Simulation summary

Within DFT (r2SCAN), the (013) facet of monoclinic AlMn₅ in P2/m is found to have a surface energy of 1.61 J/m2.
Within r²SCAN+U, triclinic Gd₂Mo₄O₁₅ in P1̄ is found to have a calculated energy gap of 2.90 eV.
Within r²SCAN+rVV10, against HSE06's band edges, a N(O) center in O1-nickel dioxide is found to have a trap depth of the deepest defect level, relative to the nearest band edge of 0.88 eV, a position of the defect's donor level below E_CBM of 1.86 eV, an E_A − E_V of 1.60 eV, a classical carrier capture barrier ΔE_b of 3.01 eV and a photon energy at the acceptor emission maximum of 1.43 eV.
Within r²SCAN+rVV10, the (100) facet of monoclinic I₆In₃La in P2₁/c (remark: perhaps lowered by a distortion) is found to have a surface energy of 0.17 J/m2.
Nb2PdSe6 in C2/m was studied in DFT (PBEsol), where its modulus of rigidity (G) equals 19 GPa and its elastic modulus equals 49 GPa.
rock-salt scandium nitride was studied in DFT (r2SCAN), where its theoretical density equals 4.30 g/cm3 and its atomisation energy per atom equals 6.58 eV per atom. In the lab, ScN (Fm-3m) shows a density of 4.2 g/cm³ and a cohesive energy of 6.7 eV per atom (rock-salt).
CaMn2P2 in I4/mmm was studied in DFT (r2SCAN), where its magnetic moment equals 0.00 Bohr magnetons per atom.
ScZnGa2 in P4/mmm was studied in DFT (LDA), where its B_0 equals 100 GPa.
Within r²SCAN+rVV10, Na24Er7InBr48 in P-1 (remark: 4f moments left out) is found to have a magnetic moment of 0.00 Bohr magnetons per atom.
hexagonal titanium phosphide in P6₃/mmc was studied in DFT (r2SCAN), where its E_form equals -1.31 eV per atom. As measured, TiP (P63/mmc) has a formation enthalpy of -283 kJ/mol (hexagonal, 298 K).
tetragonal Nb₂Se in P4/nmm was studied in rev-vdW-DF2, where its magnetic moment equals 0.00 Bohr magnetons per atom.
rhombohedral diyttrium carbide in R3̄m was studied in DFT (LDA), where its B_0 equals 65 GPa.
Interstitial Cu in In2(CN2)3 in R-3c was studied in r²SCAN, against HSE06's band edges, where its position of the defect's donor level below E_CBM equals 0.06 eV, its E_A − E_V equals 3.30 eV and its trap depth of the deepest defect level, relative to the nearest band edge equals 0.95 eV.
Within DFT (r2SCAN), orthorhombic Cu₄NdSi₂ in Cmmm is found to have a modulus of rigidity (G) of 69 GPa and an elastic modulus of 175 GPa.
tetragonal GaLi₃Pd₂ in I4₁/amd was studied in DFT (r2SCAN), where its volume per atom equals 13.8 Å³/atom.
The (001) facet of alpha-tungsten monoboride was studied in the study of adsorption in HSE06 (starting from r²SCAN's structures), where its HSE06 adsorption energy of CO equals -1.873 eV.
A V(Se)× center in monoclinic GeRb₂Se₃ in C2/m was studied in r²SCAN+rVV10, where its net magnetic moment of the vacancy supercell relative to the pristine supercell equals 0.00 μB.
tetragonal InSe₄Y₅ in I4/m was studied in r²SCAN+rVV10, where its B_0 equals 75 GPa.
The (0001) facet of trigonal CsO₆SbTe in P312 was studied in DFT (r2SCAN), where its surface energy equals 0.31 J/m2.
Within r²SCAN+U, monoclinic ordered Hf₀.₅Ti₀.₅O₂ in P2/c is found to have a calculated smallest direct band-gap energy E_g,dir of 3.82 eV.
Within r²SCAN+rVV10, trigonal As₂Rb₂Se₆Sn in P3̄ is found to have a volume per atom of 30.3 Å³/atom.
The (101̄) facet of monoclinic Ba₂P₃Pa in C2/m was studied in DFT (r2SCAN), where its ionization potential (IP) equals 3.61 eV.
Within r²SCAN+rVV10, Ba2In in Pnma is found to have a modulus of rigidity (G) of 7 GPa and an elastic modulus of 18 GPa.
Within the study of a defect in HSE06 (with r²SCAN+rVV10's lattice and size correction), an Alᵢ center in rhombohedral CsPrSe₂ in R3̄m (remark: 4f levels left out) is found to have a HSE06 donor ionization energy of 0.20 eV and a deepest defect transition level measured from the nearer of the VBM and CBM (HSE06) of 0.77 eV.
Within DFT (r2SCAN), cubic AgNi₆Y₁₂ in Im3̄ is found to have a modulus of rigidity (G) of 22 GPa and an elastic modulus of 57 GPa.
A Rh(B) center in cubic boron phosphide was studied in the study of a defect (r²SCAN, against HSE06's band edges), where its defect formation energy E_f (E_F at midgap, most favorable chemical potentials) equals 3.24 eV.
The (100) facet of monoclinic CdCu₂GeSeTe₃ in Cm was studied in r²SCAN+rVV10 (remark: may be polar), where its surface energy equals 0.53 J/m2.
Within DFT (r2SCAN), the (021) surface of Y2Ir5B4 in Fmmm is found to have a surface energy of 2.17 J/m2.
cubic PdSbZr in F4̄3m was studied in DFT (r2SCAN), where its γ (most stable face and termination) equals 0.60 J/m2 and its work function of the most stable termination of the lowest-energy surface equals 5.21 eV.
The (110) facet of Heusler InNi₂Zr in Fm3̄m was studied in DFT (r2SCAN) (remark: on (110), next to Ni and Zr), where its r²SCAN co-adsorption energy of adjacent NH₃ fragments equals -2.08 eV.
The (110) facet of full-Heusler Fe₂GaTa was studied in DFT (r2SCAN), where its surface energy equals 2.16 J/m2.
Within DFT (r2SCAN), a Sᵢ center in hexagonal pentaniobium trisilicide in P6₃/mcm is found to have an interstitial sulfur binding energy of 2.96 eV, a relaxation volume of one S interstitial of 9.1 Å³ and a change in total magnetization of the cell upon insertion of one S atom of 0.00 μB.